Neutral Zn_Ru in ZnRuTi in I4mm, #107 (27-atom cell, from the pure elements) was studied in HSE06 (remark: doubtful: it includes the strain energy of another functional's geometry), where its E_f equals 2.47 eV.

Ge_In (site 1 of 2) in In2Sc3Y3N8 in Pm, #6 (1 in 4) was studied in r2SCAN, where its substitution energy E_sub equals 1.30 eV.

CoRh7 in Fm-3m, #225 was studied in HSE06 (remark: not the ground state), where its mean density of states in a window of roughly ±0.4 eV centred on E_F equals 0.729 states/eV per atom, its spin polarisation in the vicinity of the Fermi level equals -1.59 % and its largest on-site spin moment equals 2.535 Bohr magnetons.

Within r2SCAN, Ge_Si in Pd6Ca2Si in R-3m, #166 (1 in 4) is found to have a mean density of states in a window of roughly ±0.4 eV centred on E_F of 0.222 states/eV per atom.

The (100) face of Sn3FeCa in I4mm, #107 (9.4 Å film) was studied in r2SCAN (remark: doubtful: the cells may differ in a second way, such as a distortion that only some of them made, so their differences needn't come from the stated change), where its total magnetic moment per atom equals 0.40 μ_B/atom.

Within r2SCAN+D3(BJ)-ATM, a two-dimensional (2D) nanosheet of In2Te5 in C2/m, #12 (3 layers) is found to have a cleavage energy E_cl of 0.28 J m-2.

Within r2SCAN, the (110) surface of NbRuRhAl in P4mm (4.2 Å film) is found to have an average distance from each atom to its closest neighbor of 2.548 Å, a film thickness t from the outermost nuclear positions of 2.267 Å and a closest atom–atom distance of 2.530 Å.

Al_Sc (6-fold site) in Sc7Cl12 in R-3, #148 (1 in 14) was studied in optPBE-vdW (remark: doubtful: it includes the strain energy of another functional's geometry), where its substitution energy E_sub equals 3.01 eV.

V2DyK3O8 in P-3m1, #164 was studied in TASK (remark: not the ground state), where its largest on-site spin moment equals 4.793 Bohr magnetons.

The (101) surface of ReCr2O6 in P42/mnm (8.0 Å film) was studied in CHGNet 0.3.0 (machine-learned potential), where its surface energy equals 0.83 J m-2.

The (110) face of In4Au5Ni in C2/m, #12 (11.8 Å film) was studied in HSE06, where its mean density of states in a window of roughly ±0.2 eV centred on E_F equals 0.338 states/eV per atom.

Within TASK, TlKCl2 in Fm-3m, #225 is found to have a hole effective mass (harmonic mean over directions) of 1.857 m_0.